DFT results

We ran HSE06 ΔSCF on r2SCAN+rVV10 geometries on a surface O atom (bonded to H and Si, and to Ni of the adsorbate; 0.1 Å below the adsorbate-free surface's top heavy atom) beside the adsorbed product of the step O-H* + Ni(acac)2 → O-Ni(acac)* + Hacac on α-cristobalite SiO2(101) with 4.9 single silanols per nm² (coverage 0.61 per nm²) (remark: its lab check passed, but had no case like this; the product may have lower forms) and found that its core-level O 1s binding energy (from the vacuum level of the adsorbate-free surface, calibrated to one measured line) is 539.36 eV and its core-level O 1s binding-energy shift (relative to the substrate's own line) is 1.41 eV.
We ran r2SCAN-D4/SMD//B3LYP-D4 on the aqueous oxidation of the Ge-H bond of Ge(SiH3)2(OH)-H (a cluster model of SiGe) by HO2⁻ (3 further explicit waters, etchant at 1 mol/L, one-step oxidation) (remark: this method missed its lab check; ωB97M-V's barriers for Ge and SiGe are far above those from measured etch rates) and found that its Gibbs energy barrier at 25 °C (largest rise from the reactants or any minimum reached first) is 62.3 kJ/mol and its log10 of the Eyring rate per bond in s⁻¹ (25 °C, 1 mol/L of etchant) is 1.9.
When an O atom (neighbours Ga at 1.83 Å (which has 4 O), In at 2.07 Å (5 O), In at 2.18 Å (6 O)) in amorphous In-Ga-Zn oxide (In:Ga:Zn = 5:1:3) (defect-free, quenched sample 5, 1 eV broadening, energy scale calibrated to ZnO's measured peak) is calculated with LAK with a full core hole on r2SCAN geometries (remark: not checked against measurements; a learned potential made the glass), the peak cross-section of the O K-edge absorption (1st of 2 peaks) is 1.14 Mb and the peak cross-section of the O K-edge absorption (2nd of 2 peaks) is 0.99 Mb.
We ran HISS on extra O atom at an interstitial site near the amorphous HfO$_2$/amorphous InGaZn$_4$O$_7$ interface (within amorphous InGaZn$_4$O$_7$, 0.5 Å off interface 1, attached to 2 O in charge state q = +2, to 2 Hf and 1 Zn in charge state q = -2) (remark: one site in one model; a metastable level in HSE06; the glass itself may hold the carrier; the defect moves or rebonds away from this site; its depth differs with its charge; the same calculation in HSE06 missed its lab check) and found that its transition level above valence band of amorphous InGaZn4O7 (+1/0) is 0.80 eV.
We ran PBEsol at r2SCAN's lattice on P incorporated on the Si sublattice complexed with B incorporated on the Si sublattice in beta-silicon nitride (charge +1, C1 symmetry, local vibrational mode: the 2nd highest of 2 found about its light atoms, in a phonon gap) (remark: its lab check passed, but had no case like this; the defect has a further local mode, which wasn't calculated; may lie within the host's longitudinal optical band) and found that its harmonic wavenumber (84-site cell, one k-point) is 767 cm-1.
When Rh incorporated on the Mo sublattice in molybdenum phosphide in P$\bar{6}$m2 (chemical potentials bounded by the elemental phases or spontaneous vacancy formation, competing compounds not considered) is calculated with RPBE on r2SCAN geometries (remark: not checked against measurements), the solution energy (Mo-rich, Rh from bulk Rh) is 1.07 eV and the solution energy (P-rich, Rh from bulk Rh) is -0.19 eV.
When a Ga vacancy holding 2 added H near the Al$_2$O$_3$-on-GaN(0001) interface (Ga-face GaN(0001)/Al$_2$O$_3$, interface no. 1, 3.4 Å on the GaN side) is calculated with HISS (remark: one site in one model; the defect moves or rebonds away from this site; includes a wider rearrangement of the stack; an unsure charge correction; not checked against measurements), the binding energy (positive if bound) relative to 2 free H atoms (Fermi level at the VBM of GaN) is 8.86 eV.
When Pd on Zr's site in monoclinic ZrO2 in P21/c (charge -1, spin 1/2, about C1 symmetry, nucleus: O with 1 Pd at 2.14 Å and 3 Zr at 2.16 to 2.27 Å, 2.14 Å from the atom with the most spin) is calculated with HSE, the net p spin on the atom (in its PAW sphere) is 0.011 electrons.
When an O atom (neighbours Zn at 1.85 Å (which has 3 O), In at 2.07 Å (4 O), Zn at 2.16 Å (4 O), Zn at 2.18 Å (5 O); 3.18 Å from the defect) at an O vacancy holding one H (charge 0; as H on metal; the missing O was bonded to 2 Ga and 2 Zn; nearest metals Ga at 1.8 Å, Ga at 2.1 Å, Zn at 2.5 Å, Zn at 2.9 Å and Zn at 2.9 Å) in a-In–Ga–Zn–O with cation ratio In:Ga:Zn = 1:3:6 is calculated with r²SCAN (remark: not checked against measurements; a learned potential made the glass; this form is never the stable one in HSE06), the isotropic ¹⁷O hyperfine coupling is -44.4 MHz, the principal ¹⁷O hyperfine value (smallest in size) is -29.4 MHz, the principal ¹⁷O hyperfine value (middle in size) is -29.7 MHz and the principal ¹⁷O hyperfine value (largest in size) is -74.2 MHz.
We ran transition-state theory on RPBE with PBEsol's prefactor on an individual C atom on the (211) surface of W (remark: the same calculation in r2SCAN+rVV10 missed its lab check on barriers) and found that its rate per path of hopping in the easiest direction (25 °C) is 24 s⁻¹, its rate per path of hopping in the easiest direction (100 °C) is 4900 s⁻¹, its rate per path of hopping in the easiest direction (250 °C) is 2.1e+06 s⁻¹ and its rate per path of hopping in the easiest direction (400 °C) is 5.8e+07 s⁻¹.
We ran r2SCAN with semicore states on an O atom (bonded to 2 In and 1 Zn at 1.99 to 2.18 Å) in amorphous InZnO_x (In/Zn = 2/1) (undefected host, quenched structure no. 8) (remark: such values missed their lab check; a learned potential made the glass) and found that its quadrupole coupling C_Q of ¹⁷O is 3.05 MHz.
We ran r2SCAN+rVV10//rev-vdW-DF2 on the reaction Al(CH3)3Cl* → Al(CH3)2Cl* + CH3* on Mo(321) (remark: this method puts whole depositions too far uphill) and found that its reaction energy (each species adsorbed separately) is -1.55 eV.
We ran r²SCAN on pentatitanium trisilicide in P6$_3$/mcm (Mn$_5$Si$_3$-type phase, stretched in the [0001] direction under uniaxial stress conditions) (remark: run without spin, though a magnetic state lies lower at the highest stress; past the first instability in r2SCAN) and found that its strain energy (at 25% tensile strain) is 436.9 meV/atom and its strain energy (at 27.5% tensile strain) is 491.9 meV/atom.
When the wet chemical oxidation of the Si-Ge bond in SiGe (cluster model SiH$_3$-GeH$_3$) by ClO⁻ in water (microsolvated by 3 additional waters, 1 mol/L etchant, concerted oxidation) is calculated with r2SCAN-D4/SMD//B3LYP-D4 (remark: this method missed its lab check), the Gibbs energy of the reactant complex relative to the separated reactants (25 °C) is 26.3 kJ/mol, the Gibbs energy of the transition state relative to the separated reactants (Si-O forms, Ge-O forms, Si-Ge breaks and O-Cl breaks, 25 °C) is 31.8 kJ/mol and the Gibbs energy of the product complex relative to the separated reactants (25 °C) is -373.0 kJ/mol.
We ran DD-RSH-CAM on Co incorporated on the Sc sublattice in cubic scandia in Ia$\bar{3}$ (Wyckoff 8a site, 6-fold coordinated by O, mean neighbour distance 2.12 Å) and found that its distance from the Co atom to its nearest neighbour, O (charge +4) is 1.92 Å, its displacement of the Co atom from the lattice site (charge +4) is 0.22 Å, its distance from the Co atom to its nearest neighbour, O (charge +3) is 1.91 Å, its displacement of the Co atom from the lattice site (charge +3) is 0.20 Å, its distance from the Co atom to its nearest neighbour, O (charge +1) is 1.97 Å and its displacement of the Co atom from the lattice site (charge +1) is 0.11 Å.
When an O atom (bonded to 1 In and 2 Zn; 3.20 Å from the defect) at an O vacancy (charge +2; the missing O was bonded to 1 In and 2 Zn; nearest metals Zn at 2.1 Å, Zn at 2.1 Å, In at 2.5 Å, In at 3.4 Å and Zn at 3.5 Å) in amorphous InZnO_x (In/Zn = 1/1) is calculated with LAK on r2SCAN geometries (remark: such values missed their lab check; a learned potential made the glass), the quadrupole coupling C_Q of ¹⁷O is -3.08 MHz.
When the reaction Ni(CH3N(CH3)CH2C(CH3)O)* → Ni* + CH3N(CH3)CH2C(CH3)O* on Al-terminated NiAl(100) is calculated with RPBE//rev-vdW-DF2 (remark: an earlier saddle may be higher), the activation barrier from the adsorbed reactant is 0.65 eV.
When Y incorporated on the Hf sublattice complexed with Ti incorporated on the Hf sublattice in ordered Hf$_{0.5}$Zr$_{0.5}$O$_2$ in Pc (polar orthorhombic phase, Hf and Zr in alternate (001) planes, charge -1, atom: Y with 7 O at 2.15 to 2.36 Å, part of the defect) is calculated with PBEsol ΔSCF on r2SCAN geometries (remark: such values missed their lab check, which had only other elements), the core-level Y 3d binding-energy shift (relative to Y on Hf's site at charge -1) is 0.12 eV.
When an O atom (neighbours Ga at 1.86 Å (which has 4 O), In at 2.09 Å (5 O), In at 2.13 Å (5 O)) in a-In–Ga–Zn–O with cation ratio In:Ga:Zn = 3:1:2 (quenched structure 5, no defects, broadening of 1 eV, energy axis shifted so the ZnO peak matches experiment) is calculated with r2SCAN with a full core hole (remark: such values missed their lab check; a learned potential made the glass), the onset of the O K-edge absorption (where the cross-section reaches 0.25 Mb) is 531.76 eV, the centroid of the O K-edge absorption (over 528 to 548 eV) is 538.50 eV, the peak energy of the O K-edge absorption (1st of 3 peaks) is 534.5 eV, the peak energy of the O K-edge absorption (2nd of 3 peaks) is 537.6 eV and the peak energy of the O K-edge absorption (3rd of 3 peaks) is 540.2 eV.
We ran ωB97M-V//r2SCAN+rVV10 on the reaction Zn* + CH3CN(g) → Zn(CH3CN)* at a top Zn atom (originally bonded to 5 F) on ZnF$_2$(110) (1.65 nm² slab cell) (remark: not checked against measurements) and found that its reaction energy of the ligand's uptake is -1.25 eV.
When the CNH* → CN* + H* step on Al-terminated D0₂₃-ZrAl$_3$(110) is calculated with harmonic transition-state theory on optB88-vdW//rev-vdW-DF2 (remark: the same calculation in rev-vdW-DF2 missed its lab check on barriers), the log10 of the forward rate constant in s⁻¹ (200 °C) is 5.6, the log10 of the forward rate constant in s⁻¹ (300 °C) is 7.0, the log10 of the forward rate constant in s⁻¹ (400 °C) is 8.0 and the log10 of the backward rate constant in s⁻¹ (300 °C, per site at unit coverages) is 1.5.
When near-interface Zn_Hf in an a-HfO$_2$/a-InGa$_3$Zn$_2$O$_8$ stack (z = 2.5 Å into a-HfO$_2$ (z = 0 at interface 2), bonding neighbors: 6 O) is calculated with HSE (remark: one site in one model; a metastable level; not converged with the cell's size; this method missed its lab check; includes rebonding), the vertical level above valence band of amorphous InGa3Zn2O8 (charge -1 to -2) is 2.97 eV, the relaxation energy after the vertical transition (charge -1 to -2) is 1.82 eV and the mass-weighted displacement ΔQ between the charge states (-1/-2) is 9.3 amu^½ Å.
We ran optB88-vdW on rev-vdW-DF2 geometries on an ordered monolayer of the amine C12H27N (R-NH2 → RNH2*, R = dodecyl) on bare (110)-oriented tantalum surface (3.72 molecules per square nanometre, with 2 in the computational cell) (remark: not checked against measurements; noisy by about 0.05 eV) and found that its work function of the uncoated surface is 4.99 eV.
We ran r2SCAN+rVV10 on the etch step *In + *OH + HBr(g) → *In-Br + H2O(g) (HBr turning OH into H2O) on hydroxylated bixbyite In2O3(111), with 3.4 bridging OH per nm² (1.78 nm² cell) and found that its highest occupied level of the slab (before the step, relative to vacuum) is -5.78 eV, its lowest unoccupied level of the slab (before the step, relative to vacuum) is -4.04 eV, its highest occupied level of the slab (after the step, with any gaseous product gone, relative to vacuum) is -6.04 eV and its lowest unoccupied level of the slab (after the step, with any gaseous product gone, relative to vacuum) is -4.32 eV.
When an O atom (bonded to 2 In and 1 Zn; to 2 In, 1 Ga and 1 Zn without the defect; 3.31 Å from the defect) at an O vacancy (charge 0; the missing O was bonded to 2 In, 1 Ga and 1 Zn; nearest metals Zn at 1.5 Å, Ga at 1.6 Å, In at 2.7 Å, In at 2.7 Å and Zn at 3.2 Å) in amorphous In-Ga-Zn oxide (In:Ga:Zn = 2:1:2) is calculated with r²SCAN (remark: such values missed their lab check; a learned potential made the glass), the quadrupole coupling C_Q of ¹⁷O is -3.55 MHz and the field-gradient asymmetry η is 0.67.
We ran HSE on Au on Si's site near the interface of pseudomorphic Si0.75Ge0.25 on Si(001) (2.1 Å into the Si0.75Ge0.25 from interface 1, at a site bonded to 4 Si) (remark: one site in one model; one charge is only metastable) and found that its transition level above valence band of Si0.75Ge0.25 (-1/-2) is 0.94 eV, its transition level below conduction band of Si0.75Ge0.25 (-1/-2) is -0.02 eV, its transition level above valence band of Si (-1/-2) is 1.20 eV and its transition level below conduction band of Si (-1/-2) is -0.07 eV.
When the first transition state for cleavage of the Ti–O bond in the TiO$_2$ cluster model Ti(OH)$_2$F-OTi(OH)$_3$ by HF$_2$⁻ in aqueous solution (3 further explicit waters, etchant at 1 mol/L, a path on which the metal first binds the new group; at this point: Ti-F forms) is calculated with B3LYP-D4/C-PCM, the Ti-O distance (bond to the leaving group) is 1.758 Å, the magnitude of the imaginary frequency is 75 cm-1, the Ti-F distance (forming bond) is 2.862 Å and the angle between the forming bond and the bond to the leaving group is 76 degrees.
We ran r²SCAN on an O atom (bonded to 1 In and 2 Ga; 2.65 Å from the defect) at interstitial H (charge +1; as a hydroxyl; nearest metals Ga at 2.2 Å, Ga at 2.4 Å, Ga at 2.7 Å, Ga at 2.7 Å and Ga at 2.8 Å) in amorphous InGaO_x (In/Ga = 1/2) (remark: not checked against measurements; a learned potential made the glass; includes a lasting rearrangement of the glass; without the cell's charged background, about 0.2 eV higher per unit of positive charge; with the core hole its sign may differ) and found that its initial-state O 1s binding-energy shift (relative to its element's mean in the defect-free film) is 0.48 eV and its initial-state O 1s binding-energy shift (relative to the same atom without the defect) is 0.01 eV.
We ran r2SCAN on HSE06 geometries on Ni incorporated on the Al sublattice in aluminum nitride (charge +1, spin 1, about C3v symmetry, nucleus: Al with 4 N at 1.88 to 1.90 Å, 3.14 Å from the atom with the most spin, mean of 6 alike) (remark: may be spin-contaminated; the isotropic part lacks core polarization) and found that its isotropic ²⁷Al hyperfine coupling a is 2.16 MHz and its axial ²⁷Al hyperfine coupling b (A∥ = a + 2b) is 0.99 MHz.
When Ta at the Σ9 (111)/(-1-15)[1-10] asymmetric tilt grain boundary in fcc Cu (1.0 solute atoms per nm²) is calculated with r²SCAN (remark: this method missed its lab check; a lower structure may exist), the segregation energy from its most stable site in bulk Cu (negative if bound) (most stable site) is -0.47 eV.
When Ti incorporated on the Mg sublattice complexed with F incorporated on the O sublattice in magnesium oxide (ground-state configuration in each charge state) is calculated with HSE (remark: the supercell may bias an open shell's anisotropy; not checked against measurements), the lowest principal value of the elastic dipole (positive if it expands the crystal) (charge 0) is 4.3 eV, the middle principal value of the elastic dipole (positive if it expands the crystal) (charge 0) is 8.8 eV and the highest principal value of the elastic dipole (positive if it expands the crystal) (charge 0) is 12.7 eV.
We ran r²SCAN on Cr on Ga's site in β-Ga2O3 in C2/m (charge +3, on the Ga site with 4 O at 1.84 to 1.87 Å) and found that its Bader charge of O (one atom 1.6 Å from the defect's centre) is -0.89 e, its Bader charge of O (mean over 3 atoms 1.7 Å from the defect's centre) is -0.95 e, its Bader charge of Ga (mean over 2 atoms 3.1 Å from the defect's centre) is 1.92 e, its Bader charge of O (mean over 4 atoms 3.3 Å from the defect's centre) is -1.28 e, its Bader charge of O (mean over 4 atoms 3.4 Å from the defect's centre) is -1.29 e and its Bader charge of Ga (one atom 3.4 Å from the defect's centre) is 2.00 e.